First-principles data

amorphous InGaZnO<sub>4</sub> with a low mass density of 4.75 g cm⁻³, In atom (neighbours O at 2.09, 2.10, 2.14, 2.21 and 2.22 Å; nearest metal Ga at 2.99 Å; 3.76 Å from the defect) at an O vacancy holding one H (charge 0; as H on metal; the missing O was bonded to 1 In, 1 Ga and 1 Zn; nearest metals In at 1.7 Å, Zn at 2.2 Å, Zn at 3.2 Å, In at 3.4 Å and Ga at 3.4 Å) | HSE06 on r²SCAN geometries (remark: a learned potential made the glass; this form is never the stable one in HSE06) | net s spin on the atom (in its PAW sphere): 0.004 electrons | net p spin on the atom (in its PAW sphere): 0.002 electrons | net d spin on the atom (in its PAW sphere): 0.000 electrons